First-principles data

Y4Te2SeS4 in C2/m, electrons
functional: r2SCAN+SOC
maximum PF/τ at 300 K: 34 ×10¹⁰ W/(m K² s)
maximum PF/τ at 600 K: 57 ×10¹⁰ W/(m K² s)
maximum PF/τ at 900 K: 66 ×10¹⁰ W/(m K² s)